{"formula": "MnBr3", "sg": "R3", "xc": "r²SCAN+U+rVV10", "theoretical smallest direct gap [eV]": 0.12}
{"formula": "Ba3Ga3Ge2TaO14", "sg": "P321", "xc": "DFT (r2SCAN)", "theoretical smallest direct gap [eV]": 4.26}